{"formula": "C38H34N6", "sg": "P-1, triclinic", "xc": "r2SCAN+rVV10", "formation energy from the elements [eV/atom]": -0.01}
{"formula": "AuInSn2", "sg": "Cmcm, orthorhombic", "xc": "DFT-r2SCAN", "formation energy from the elements [eV/atom]": -0.04}
{"formula": "Cr2NiPd9", "sg": "P4/mmm, tetragonal", "xc": "DFT-r2SCAN", "formation energy from the elements [eV/atom]": -0.09}
{"formula": "Li4Ni5O10", "sg": "P-1, triclinic", "xc": "r2SCAN+U", "formation energy from the elements [eV/atom]": -1.39}
{"formula": "Rb2AgF6", "sg": "C2/m, monoclinic", "xc": "DFT-r2SCAN", "formation energy from the elements [eV/atom]": -2.02}
{"formula": "YPd7Bi2", "sg": "I4/mmm", "xc": "DFT-r2SCAN", "formation energy from the elements [eV/atom]": -0.46}
{"formula": "CaNi3ZnAl", "sg": "P2/m", "xc": "DFT-r2SCAN", "formation energy from the elements [eV/atom]": -0.34}
{"formula": "ZrNbZn17", "sg": "R3m, rhombohedral", "xc": "DFT-r2SCAN", "formation energy from the elements [eV/atom]": -0.10}
{"formula": "BaCaCoF6", "sg": "P-31c", "xc": "r2SCAN+U", "formation energy from the elements [eV/atom]": -3.54}
{"formula": "Y3OsO7", "sg": "C2221, orthorhombic", "xc": "DFT-r2SCAN", "formation energy from the elements [eV/atom]": -3.06}
{"formula": "Ca5Pd2Sn", "sg": "I4/mcm", "xc": "DFT-r2SCAN", "formation energy from the elements [eV/atom]": -0.67}
{"formula": "HoPd2Ge", "sg": "Pnma", "xc": "DFT-r2SCAN", "formation energy from the elements [eV/atom]": -0.95}